DFT results

HSE06+D3(BJ) gives an O dangling bond (backed by two Hf) with F in place of the O near the interface of amorphous HfO2 on monolayer MoS2 (1.4 Å into the amorphous HfO2 from interface 2) (remark: one site in one model; not checked against measurements) a passivation reaction energy (negative if exothermic) exchanging atoms with F2 molecules and O2 molecules (Fermi level at mid-gap of monolayer MoS2) of -2.88 eV.
r2SCAN+rVV10 predicts that an O dangling bond (backed by two Al) with F in place of the O near the interface of amorphous Al2O3 on monolayer MoS2 (a-Al2O3 side of interface 2, d = 2.1 Å) (remark: one site in one model; not checked against measurements) has a passivation reaction energy (negative if exothermic) exchanging atoms with F2 molecules and O2 molecules (Fermi level at mid-gap of monolayer MoS2) of -2.75 eV.